DFT results

AlH3(N(CH3)3) adsorbed on Al/Ni-terminated NiAl(110) precovered with 3.0 Me-amd per nm², 1.64 nm² cell, Me-amd: N,N'-dimethylacetamidinate by r²SCAN+rVV10//rev-vdW-DF2 (remark: the same calculation in rev-vdW-DF2 missed its lab check on clean surfaces) → adsorption energy (negative if bound) -0.43 eV
atomic Cl adsorbed on Ru/Si-terminated CsCl-type RuSi(110) precovered with 12.3 O per nm², 0.97 nm² cell by RPBE//rev-vdW-DF2 (remark: the same calculation in rev-vdW-DF2 missed its lab check on clean surfaces; the surface itself rearranges; the layer rearranges into a higher form than its reference, and a lower one may exist; an adsorbed state may be short-lived; the layer has a lower arrangement that the search missed; the search may have missed a lower arrangement of the layer; may include a further rebuilding of the surface) → adsorption energy (negative if bound) -2.85 eV
AlMe2(OiPr) adsorbed on bare β-Si3N4(0001), coverage 0.67 per nm², intact by HSE06-D3//r²SCAN+rVV10 (remark: not checked against measurements; counts from the monomer, though the vapour can be largely dimers; the surface is metastable, as it has a lower form; at best metastable, as a reacted form is lower in r2SCAN+rVV10) → adsorption energy (negative if bound) -5.62 eV
Hf(NMe2)4 adsorbed on GaN(0001), with three Cl for every four top Ga atoms, coverage 0.95 per nm², intact by HSE06-D3//r²SCAN+rVV10 (remark: not checked against measurements; the program warned about an electronic state; the gap nearly closes, so it's sensitive to the cell and method; the slab has an unscreened polarization field) → adsorption energy (negative if bound) -0.80 eV
SiH<sub>3</sub>(NiPr<sub>2</sub>) adsorbed on the clean GaAs(110) surface, coverage 0.74 per nm², intact by rev-vdW-DF2//r²SCAN+rVV10 (remark: the same calculation in r2SCAN+rVV10 missed its lab check) → adsorption energy (negative if bound) -0.71 eV
SiH<sub>2</sub>I<sub>2</sub> adsorbed on single-layer WS<sub>2</sub> without a substrate, coverage 0.72 per nm², intact by RPBE-D3//r²SCAN+rVV10 (remark: not checked against measurements) → adsorption energy (negative if bound) -0.53 eV
Co(iPr-amd)2 adsorbed on Si-terminated CoSi2(111) precovered with 4.0 CH3 per nm², 1.49 nm² cell, iPr-amd: N,N'-diisopropylacetamidinate by RPBE//rev-vdW-DF2 (remark: the same calculation in rev-vdW-DF2 missed its lab check on clean surfaces; may be bound too weakly, as this method favours another spin) → adsorption energy (negative if bound) 0.60 eV
F<sub>2</sub> over fluorinated c-In<sub>2</sub>O<sub>3</sub>(111) (bixbyite, 3.4 F_br per nm²), coverage 0.56 per nm², intact by RPBE-D3//r²SCAN+rVV10 (remark: not checked against measurements; at best metastable, as a reacted form is lower in r2SCAN+rVV10) → adsorption energy (negative if bound) -0.31 eV